Calculated properties

When Au substituting for Cd in CdZnSi2P4 (space group I-4) (1 in 5) is calculated with DFT (LDA) (remark: doubtful: it includes the strain energy of another functional's geometry), the substitution energy is 1.04 eV. When phosphorus on the oxygen site in Sc3InO (space group R-3m) (1 in 7) is calculated with DFT-r2SCAN, the substitution energy is 4.00 eV. We ran DFT-r2SCAN on iodine on the selenium site in MgAl2Se4 (space group I-4) (1 in 20) and found that its substitution energy is 2.77 eV. We ran DFT-PBEsol on lead on the niobium site in D022 NbAl3 (1 in 9) and found that its substitution energy is 4.87 eV. When germanium on the gallium site (site 3 of 3) in Ca2Cu3ZnGa4 (space group P-4m2) (1 in 16) is calculated with DFT-HSE06 (remark: doubtful: the cells may differ in a second way, such as a distortion that only some of them made, so their differences needn't come from the stated change), the substitution energy is -0.41 eV. When sulfur on the bromine site in Tl5Te2Br (space group I4/mcm) (1 in 4) is calculated with DFT-r2SCAN, the substitution energy is 1.55 eV. We ran r²SCAN+D3(BJ)-ATM on copper on the selenium site (site 1 of 2) in β-SeO2 (1 in 16) (remark: doubtful: the cell's symmetry or starting geometry may have kept it from a lower structure) and found that its substitution energy is 3.03 eV. When silicon on the aluminum site in GdAlO3 perovskite (1 in 8) is calculated with DFT-PBEsol, the substitution energy is 2.25 eV. When tantalum on the ruthenium site in RuAl2 (space group I4/mmm) (1 in 9) is calculated with DFT-r2SCAN, the substitution energy is 3.16 eV. When antimony on the cadmium site in wurtz-stannite Cu2CdSiS4 (1 in 4) is calculated with SevenNet-0+D3(BJ) (machine-learned potential) (remark: doubtful), the substitution energy is 1.43 eV. When Sb substituting for Sn in MgCd3Sn2O8 (space group Imm2) (1 in 4) is calculated with OFR2 (remark: doubtful: it includes the strain energy of another functional's geometry), the substitution energy is 1.26 eV. When indium on the ruthenium site in RuCo2Ni (space group P-6m2) (1 in 9) is calculated with N12 (remark: doubtful: it includes the strain energy of another functional's geometry), the substitution energy is 0.82 eV. We ran DFT-HSE06 on Fe substituting for Ir (site 1 of 2) in SrIr2P2 (space group P32) (1 in 18) (remark: doubtful: it includes the strain energy of another functional's geometry) and found that its substitution energy is 1.58 eV. When bismuth on the sulfur site (next to 3 Ga) in Ga7AlSe6S2 (space group P3m1) (1 in 6) is calculated with HSE06+D3(BJ) (remark: doubtful: it includes the strain energy of another functional's geometry), the substitution energy is 2.91 eV. When rhenium on the tantalum site in α-Ta2C (1 in 18) is calculated with MS0 (remark: doubtful: it includes the strain energy of another functional's geometry), the substitution energy is 1.34 eV. When zinc on the magnesium site in MgTi (space group P4/nmm) (1 in 18) is calculated with PET-OMat-S (machine-learned potential), the substitution energy is -0.31 eV. We ran SevenNet-l3i5+D3(BJ) (machine-learned potential) on bromine on the fluorine site (site 6 of 6) in ZnAs2F12 (space group P-1) (1 in 36) and found that its substitution energy is 2.33 eV. When selenium on the nitrogen site in Zr6NO (space group R-3) (1 in 4) is calculated with DFT-HSE06, the substitution energy is 2.26 eV. We ran TM on Fe substituting for Pd (11-fold site) in Pd2Si (space group P31m) (1 in 18) (remark: doubtful: it includes the strain energy of another functional's geometry) and found that its substitution energy is 1.24 eV. When cadmium on the thallium site (12-fold site) in AgTl3Te2 (space group P21/c) (1 in 12) is calculated with r²SCAN+rVV10, the substitution energy is 0.86 eV. We ran PET-OMat-S (machine-learned potential) on tin on the silicon site in CsCl-type FeSi (1 in 16) and found that its substitution energy is 2.99 eV. When phosphorus on the selenium site (next to 3 Pt) in ZrPtSe4 (space group C2/m) (1 in 24) is calculated with HSE06+D3(BJ) (remark: doubtful: it includes the strain energy of another functional's geometry), the substitution energy is 0.80 eV. When vanadium on the titanium site (site 1 of 3) in ZrTi3Pt4Si4 (space group Pm) (1 in 6) is calculated with DFT-r2SCAN, the substitution energy is 1.05 eV. We ran r²SCAN+SOC on V substituting for Hf in HfIrCuAl (space group F-43m) (1 in 8) and found that its substitution energy is 0.84 eV.